Compound & Symmetry & Functional & Wavenumber of the most intense infrared band [cm⁻¹] & Integrated intensity of the strongest infrared absorption band [km/mol] & Total IR intensity [km/mol] & max. polar LO freq. [cm⁻¹] & expt. \\
\hline
Al$_{3}$YN$_{4}$ & No. 8 & r²SCAN & 604 & 1839 & 9061 & 837 & - \\
ZnMg$_{8}$N$_{6}$ & No. 193 & r²SCAN & 406 & 4130 & 11874 & 718 & - \\
SrBiO$_{5}$N & No. 8 & r²SCAN & 311 & 1274 & 5023 & 1490 & - \\
LaGaSe2 & Pm & r2SCAN+rVV10 and r2SCAN & 135 & 347 & 1115 & 239 & - \\
Ga$_{5}$PtLa$_{3}$O$_{14}$ & No. 150 & r²SCAN & 655 & 1864 & 15237 & 759 & - \\
TlSbO$_{3}$ & No. 163 & r2SCAN+rVV10 and r2SCAN & 495 & 931 & 3259 & 663 & - \\
Pt$_{4}$BaAs$_{6}$ & No. 15 & r²SCAN & 172 & 167 & 1465 & 267 & - \\
Bi2TeO6 & P21/c & r²SCAN & 460 & 902 & 7090 & 702 & - \\
Ba$_{3}$Nb$_{2}$O$_{18}$P$_{4}$ & No. 2 & r²SCAN & 896 & 4628 & 24960 & 1185 & - \\
cotunnite-type lead fluoride & - & r²SCAN & 87 & 302 & 972 & 370 & PbF2 (fluorite, Fm-3m): zone-centre LO phonon = 338 cm⁻¹ (298 K) \\
MgGa2SnN4 & I-42m & r²SCAN & 521 & 4349 & 7186 & 720 & - \\
CuZn$_{3}$O$_{9}$P$_{2}$ & No. 12 & r2SCAN and HSE06 & 955 & 1512 & 10144 & 1211 & - \\